Simulation summary

## superhydrous phase B (Mg$_{10}$Si$_{3}$O$_{14}$(OH)$_{4}$) [No. 58]
r2SCAN meta-GGA results
formation enthalpy: -2.70 eV per atom
lab value: formation enthalpy = -9328 kJ/mol (superhydrous B, 298 K, drop-solution calorimetry)

## rhombohedral Bi$_{5}$Al$_{3}$Br$_{12}$ [No. 167]
r²SCAN+rVV10 results
formation enthalpy: -0.90 eV per atom

## monoclinic Cs$_{2}$Li$_{2}$SrF$_{7}$ [No. 12]
r2SCAN meta-GGA results
formation enthalpy: -3.04 eV per atom

## orthorhombic Hf$_{2}$RuPt [No. 63]
r2SCAN meta-GGA results
formation enthalpy: -0.99 eV per atom

## monoclinic C$_{10}$H$_{4}$N$_{2}$S$_{4}$ [No. 14]
r²SCAN+rVV10 results
formation enthalpy: 0.25 eV per atom

## monoclinic GeOF$_{2}$ [No. 12]
r²SCAN+rVV10 results
formation enthalpy: -2.25 eV per atom

## hexagonal Ba$_{2}$Mg$_{6}$Sn$_{3}$ [No. 189]
r2SCAN meta-GGA results
formation enthalpy: -0.43 eV per atom

## monoclinic ordered Ag$_{2}$Ga$_{2.5}$Al$_{0.5}$ [No. 10]
r2SCAN meta-GGA results
formation enthalpy: 0.07 eV per atom

## tetragonal Zr$_{2}$Rh$_{2}$Au [No. 127]
r2SCAN meta-GGA results
formation enthalpy: -0.77 eV per atom

## MoO(P2O7) [Pnma]
r2SCAN meta-GGA results
formation enthalpy: -2.16 eV per atom

## rhombohedral Au$_{6}$In [No. 148]
r2SCAN meta-GGA results
formation enthalpy: -0.01 eV per atom

## orthorhombic ScNbNi$_{2}$Sn$_{2}$ [No. 31]
r2SCAN meta-GGA results
formation enthalpy: -0.58 eV per atom

## Zr2TaCu6 [P6/mmm]
r2SCAN meta-GGA results
formation enthalpy: -0.09 eV per atom

## rhombohedral Ni$_{3}$AuBi$_{8}$ [No. 148]
r2SCAN meta-GGA results
formation enthalpy: 0.04 eV per atom

## monoclinic C$_{6}$H$_{8}$N$_{4}$O$_{2}$ [No. 14]
r²SCAN+rVV10 results
formation enthalpy: -0.30 eV per atom

## tetragonal Sr$_{2}$Ag$_{7}$In [No. 115]
r2SCAN meta-GGA results
formation enthalpy: -0.19 eV per atom

## hexagonal ScAuIn [No. 194]
r2SCAN meta-GGA results
formation enthalpy: -0.69 eV per atom

## monoclinic La$_{8}$Ag$_{2}$Al [No. 12]
r2SCAN meta-GGA results
formation enthalpy: -0.15 eV per atom

## orthorhombic Pd$_{8}$Zn$_{2}$S [No. 71]
r2SCAN meta-GGA results
formation enthalpy: -0.31 eV per atom

## tetragonal Li$_{6}$MgO$_{4}$ [No. 137]
r2SCAN meta-GGA results
formation enthalpy: -2.14 eV per atom

## CuInHfTe3 [P21/m]
r²SCAN+rVV10 results
formation enthalpy: -0.56 eV per atom

## tetragonal Sc$_{5}$Co$_{2}$Cu [No. 140]
r2SCAN meta-GGA results
formation enthalpy: -0.15 eV per atom

## monoclinic Sc$_{4}$Mo$_{2}$C$_{3}$S$_{3}$ [No. 15]
r2SCAN meta-GGA results
formation enthalpy: -1.23 eV per atom

## monoclinic SrTi(PO$_{4}$)$_{2}$ [No. 12]
r2SCAN meta-GGA results
formation enthalpy: -2.95 eV per atom